First-principles data

Ge (germanium) (Fd-3m, #227), compressive loading in the [110] direction, uniaxial stress state; r2SCAN; shortest Ge–Ge bond length at peak stress among bonds present in the unstrained crystal: 2.39 Å; maximum Ge-Ge distance at maximum stress among pairs that are neighbors at zero strain: 2.44 Å